DFT results

| compound | symmetry | case | method | E_vac − EF [eV] |
|---|---|---|---|---|
| (110) TaO surface | Pm-3m, No. 221 | film thickness 9.9 Å | AM05 | 2.92 |
| (100) LaCuRhGe2 surface | I-4m2, No. 119 | film thickness 4.2 Å | DFT (PBEsol) | 3.81 |
| MgYAl4 | - | slab model of the (100) surface, ~9 Å thick ({11-20} of the parent hexagonal lattice) | HSEsol | 4.13 |
| (100) V5Sn surface | Cmmm, No. 65 | film thickness 4.3 Å | r²SCAN+D3(BJ) | 4.74 |
| ScZr2Bi | Cmcm | (110) surface, 8.3 Å film | DFT-LDA | 3.75 |
| Ca2Au2Zn | P4/mbm | (100) surface, 11.0 Å film | hybrid DFT (HSE06) | 2.79 |
| (11-20) Sb4Te3 surface | R-3m, No. 166 | film thickness 4.3 Å | DFT (PBEsol) | 4.19 |
| (010) In3Ga2Te5 surface | C2/m, No. 12 | film thickness 8.5 Å | DFT (PBEsol) | 4.57 |
| (100) Sc3Pt2Al surface | Immm, No. 71 | film thickness 5.3 Å | HISS+SOC | 3.64 |
| (10-10) AgTlO2 surface | R-3m, No. 166 | film thickness 9.9 Å | DFT-LDA | 6.13 |
| (10-11) Au2Sn3 surface | R-3c, No. 167 | film thickness 8.8 Å | DFT (PBEsol) | 4.32 |
| TaWMo3S10 | Cm, No. 8 | ultrathin sheet, layer count 1 | HSE12s | 6.10 |